Computed values

The 96 O atoms in low-density a-InGaZnO₄ (ρ = 5.53 g/cm³) (undefected host, quenched structure no. 6) was studied in r²SCAN (remark: not checked against measurements; a learned potential made the glass), where its mean initial-state O 1s core-level shift (CLS) of the 6 sites with 2 Ga and 1 Zn nearest neighbours, relative to the mean binding energy of all O sites equals -0.03 eV, its mean initial-state O 1s core-level shift (CLS) of the 7 sites with 1 Ga and 2 Zn nearest neighbours, relative to the mean binding energy of all O sites equals -0.34 eV, its mean initial-state O 1s core-level shift (CLS) of the 11 sites with 2 In and 1 Ga nearest neighbours, relative to the mean binding energy of all O sites equals 0.04 eV, its average initial-state O 1s binding energy shift of the 6 atoms coordinated by 2 In, 1 Ga and 1 Zn relative to the overall O average equals -0.04 eV, its mean initial-state O 1s core-level shift (CLS) of the 6 sites with 2 In and 1 Zn nearest neighbours, relative to the mean binding energy of all O sites equals -0.18 eV and its mean initial-state O 1s core-level shift (CLS) of the 7 sites with 2 In and 2 Zn nearest neighbours, relative to the mean binding energy of all O sites equals -0.03 eV.